DFT results

a single P adatom on Ir(111) by r2SCAN+rVV10 => minimum adatom–Ir distance in the ground-state adsorption geometry 2.30 Å, height above the topmost atom of the clean surface at the most stable adsorption site 1.74 Å, QTAIM (Bader) charge at the minimum-energy site 0.22 e, Hirshfeld spin moment (absolute value) of the adsorbed atom at its global-minimum adsorption site 0.00 μ_B, E_hcp − E_fcc 0.006 eV